Simulation summary

Calculations on 2H-MoS2 (space group P63/mmc) with F replacing 1% of the S atoms (3.7×10²⁰ cm⁻³) (bulk layered crystal, periodic array of neutral dopants, at the undoped r2SCAN+rVV10 lattice, site symmetry m, no spin-orbit coupling) with LAK on r2SCAN+rVV10 geometries (remark: not checked against measurements; another form is close in energy, and other methods may prefer it) yield a CBM weight on F of 1.2 % and a conduction band edge spin splitting (minority minus majority) of 0.002 eV.
Calculations on WF6 adsorbate on β-phase Si3N4(0001) with 6.0 Cl and 6.0 NH per nm² (coverage 0.67 per nm², intact) with HSE06-D3//r2SCAN+rVV10 (remark: not checked against measurements; at best metastable, as a reacted form is lower in r2SCAN+rVV10) yield a binding energy to the surface (negative if bound) of -0.29 eV.
Calculations on an ordered monolayer of the sulfonic acid C4H10O3S (R-SO3H → RSO3* + ½ H2, R = butyl) on bare Ta(110) with BEEF-vdW on rev-vdW-DF2 geometries (remark: this kind of calculation missed its lab check) yield a surface coverage that minimizes the energy per molecule (out of 3.72, 4.35 and 5.21) of 4.35 molecules/nm².
With DFT-r2SCAN, we obtain for a free-standing [100] NW (diameter 0.78 nm) of Mo3Si (space group Pm-3n) (16 atoms per repeat, as Mo12Si4) a N_broken/N_bulk for bonds no longer than 3.28 Å in the ideal cut of 35 % and an undercoordinated atom fraction (as cut, before relaxation) of 88 %.
Calculations on a Ga atom (neighbours O at 1.86, 1.87 and 1.90 Å; H at 1.55 Å; nearest metal Zn at 2.96 Å; 1.55 Å from the defect) at an O vacancy holding one H (charge +1; as H on metal; the missing O was bonded to 1 In and 3 Ga; nearest metals Ga at 1.9 Å, Ga at 2.1 Å, Ga at 2.5 Å, In at 2.5 Å and Ga at 3.2 Å) in amorphous In-Ga-Zn oxide (In:Ga:Zn = 1:4:1) with HSE06 on r2SCAN geometries (remark: such values missed their lab check; a learned potential made the glass; the sign means little, as η is near 1) yield a quadrupole interaction constant C_Q of the ⁷¹Ga nucleus of 26.9 MHz and an asymmetry ηQ of the quadrupole coupling tensor of 0.90.
With DFT-HSE06, we obtain for a pair made of Na on the Zn site and Na on the Zn site in wurtzite ZnO (charge -1, spin 1/2, about Cs symmetry, nucleus: Na with 4 O at 2.15 to 2.25 Å, part of the defect, 2.25 Å from the atom with the most spin) (remark: the isotropic part lacks core polarization) an A(²³Na) principal component of smallest magnitude of 3.63 MHz, a principal component of the sodium-23 hyperfine interaction with the second-largest magnitude of -7.72 MHz and a principal ²³Na hyperfine coupling constant (largest in magnitude) of -7.86 MHz.
With ωB97X-D3(BJ), we obtain for the gas-phase YCl3 + SiH2I2 ligand-exchange product complex before dissociation into YCl2I and SiH2ClI (singlet) a d(Y–Cl) for the bond broken by the reaction of 2.92 Å, a Mayer bond order of the reaction's scissile Y–Cl bond of 0.24, a d(Si–I) for the bond broken by the reaction of 3.96 Å, a Mayer bond order of the reaction's scissile Si–I bond of 0.03, a separation of the yttrium and iodine atoms between which the reaction forms a bond of 2.80 Å and a Mayer bond order of the new Y–I bond made by the reaction of 0.98.
Calculations on interstitial O near the β-Ga2O3(-201)/a-Al2O3 interface (0.7 Å into the β-Ga2O3 from interface 1, bonded to 1 Al + 1 Ga + 1 O at charge +1, bonded to 3 Al at charge -2) with DFT-HSE06 (remark: one site in one model; shallow levels aren't counted; the defect moves or rebonds away from this site; its depth differs with its charge) yield a favoured charge state q at EF = E_VBM of β-Ga2O3 of 1 e and a thermodynamically stable charge state with Fermi level at the conduction band edge of β-Ga2O3 of -2 e.
With PBEsol on rescaled r2SCAN geometries, we obtain for an added boron atom in amorphous Ti37Al27C36 (in one cell, at the highest saddle of the easiest endless path, with nearby atoms Al 2.06, Al 2.10, Ti 2.20, Al 2.31 Å away, without zero-point energy) (remark: not checked against measurements; for H in metallic glasses such barriers are mostly above the measured ones; a learned potential made the glass) an activation energy for B permeation per atom, with respect to α-rhombohedral B of 1.48 eV.
With rev-vdW-DF2, we obtain for dissociation of adsorbed NbF5 into NbF4* and F* on Si-terminated NbSi2(10-12) bearing 3.3 N(CH3)2 per nm² (1.53 nm² cell) (remark: this method missed its lab check on clean surfaces' barriers; the surface itself rearranges; an adsorbed state may be short-lived; the search may have missed a lower arrangement of the layer) a barrier height from the adsorbed reactant to the transition state of 0.00 eV.
Calculations on wurtzite-type Al0.67Sc0.33N with calcium substituted on 8.33% and hafnium on 8.33% of the cation sites (stress-free, one quasi-random Al24Sc16Hf4Ca4N48 cell, lowest unconstrained path found for polarization reversal in 48 formula units) with DFT-r2SCAN (remark: not checked against measurements) yield a ferroelectric switching barrier of 43.0 meV per formula unit.
With r2SCAN+rVV10, we obtain for an antiparallel bilayer of GaSe-type AlSe on GaSe midway between AbbA BaaB and AbbA CbbC stacking (sites lettered from the bottom, anions in capitals, strained to a common lattice) (remark: not checked against measurements) a relative energy with respect to AbbA BaaB stacking of 13.65 meV per unit cell, an interlayer gap Δz between the interfacial atomic planes of 3.459 Å and an electrostatic potential jump from the vacuum below to the vacuum above of 30.6 mV.